Computed values

Calculations on InGaZnO4 (R3m) with W on 25% of the Ga sites (3.1×10²¹ cm⁻³) (crystal with Ga and Zn in separate layers, periodic array of neutral dopants, at the undoped r2SCAN lattice, site symmetry m, no spin-orbit coupling) with TASK on r2SCAN geometries (remark: not checked against measurements; another form is close in energy, and other methods may prefer it; dopant states pin the Fermi level, so the carrier count is an estimate) yield a mean energy of the second-lowest majority-spin W d level in the conduction band (above the valence band edge) of 3.32 eV, a bottom of the second-lowest majority-spin W d level in the conduction band (above the valence band edge) of 3.24 eV, a top of the second-lowest majority-spin W d level in the conduction band (above the valence band edge) of 3.38 eV, a filling of the second-lowest majority-spin W d level in the conduction band of 94 % and a share on W of the second-lowest majority-spin W d level in the conduction band of 72 %. With HSE06 on r2SCAN geometries, we obtain for In2O3 (Ia-3) with W on 3.12% of the In sites (9.5×10²⁰ cm⁻³) (periodic array of neutral dopants, site beside 6 O, at the undoped r2SCAN lattice, site symmetry 2, no spin-orbit coupling) (remark: not checked against measurements; another form is close in energy, and other methods may prefer it) a mean energy of the second-lowest majority-spin W d level in the conduction band (above the valence band edge) of 5.37 eV, a bottom of the second-lowest majority-spin W d level in the conduction band (above the valence band edge) of 5.37 eV, a top of the second-lowest majority-spin W d level in the conduction band (above the valence band edge) of 5.38 eV, a filling of the second-lowest majority-spin W d level in the conduction band of 0.0 % and a share on W of the second-lowest majority-spin W d level in the conduction band of 52 %.